Simulation summary

Crystal; Space group; Theory; ΔE(VB1–VB2) [eV]
Ba7TiN6; Pbcn; r2SCAN meta-GGA; 0.00
triclinic C₁₂H₁₁ClN₄O; P1̄; r2SCAN+rVV10; 0.01
RbBiSeS; R3m; r2SCAN+rVV10; 0.48
triclinic C₁₁H₁₂Br₂N₂Pd; P1̄; r2SCAN+rVV10; 0.09
monoclinic Cl8 Ga3 Tl1; C2/m; r2SCAN+rVV10; 0.44
RbLa2CuSe3S; Cmcm; r2SCAN+rVV10; 0.00
triclinic Li6 O7 Pb2; P1̄; r2SCAN meta-GGA; 0.01
orthorhombic C₆H₆O₇; P2₁2₁2₁; r2SCAN+rVV10; 0.00